{"compound": "B2 Co5 Sc2 Sn1", "space_group": "#127", "method": "r2SCAN", "magnetisation [T]": 0.058, "spin polarisation at Fermi level [%]": 40}
{"compound": "Ba3 Cd1 O6 Ru1", "space_group": "#167", "method": "r2SCAN", "elastic constant (C11) [GPa]": 164, "elastic constant (C12) [GPa]": 79.9, "elastic constant (C13) [GPa]": 62.2, "elastic constant (C33) [GPa]": 201, "elastic constant (C44) [GPa]": 30.8, "elastic constant (C14) [GPa]": -4.0}